{"formula": "H-type La₂Si₂O₇", "case": "uniaxial strain ε = +0.8% along [010]", "xc": "r²SCAN", "d_max from O to its first coordination shell [Å]": 1.670, "mean lateral strain ε_lat [%]": -0.117}
{"formula": "tetragonal Au₆InGe", "sg": "I4/mmm, tetragonal", "xc": "BEEF-vdW", "V/N [Å³ per atom]": 19.6}
{"formula": "monoclinic TiAlMo₁₂", "sg": "P2/m, monoclinic", "xc": "EAM (force field)", "V/N [Å³ per atom]": 15.9}
{"formula": "trigonal Au₇Ni₂", "sg": "P-31m, trigonal", "case": "uniaxial strain ε = -1.5% along [1-100]", "xc": "r2SCAN+rVV10+SOC", "mean density of states in a window of roughly ±0.2 eV centred on E_F [states/eV per atom]": 0.601}
{"formula": "wurtzite BP", "sg": "P6₃mc, hexagonal", "experiment": "BP (zincblende, F-43m): electron mass 0.67 m_e (300 K)", "xc": "mBEEF", "electron effective mass [mₑ]": 0.35}
{"formula": "tetragonal KCu₄Bi₃", "sg": "P4/mmm, tetragonal", "xc": "PET-OMat-S (machine-learned potential)", "stiffness matrix element C44 [GPa]": 18.92, "polycrystalline Poisson's ratio ν (Hill average)": 0.360}
{"formula": "trigonal Pb₃GeSn₂", "sg": "P3m1, trigonal", "xc": "MACE-MPA-0 (machine-learned potential)", "V/N [Å³ per atom]": 36.9}
{"formula": "C2H12Al2N2", "sg": "P21/c", "xc": "rVV10", "hole eff. mass (directional harmonic avg.) [mₑ]": 1.876}